{"formula": "the reaction Ru(hfac)2(CO)* → Ru(hfac)2* + CO* on Ru(0001)", "case": "hfac: hexafluoroacetylacetonate", "xc": "rev-vdW-DF2", "remark": "this method puts whole depositions too far uphill", "reaction energy for separately adsorbed reactants and products [eV]": -0.32}
{"formula": "the reaction cyclo[CH2CH2CHCHCH]* → CpH* + H* on Mo(110)", "xc": "rev-vdW-DF2", "remark": "not checked against measurements", "reaction energy for separately adsorbed reactants and products [eV]": -0.62}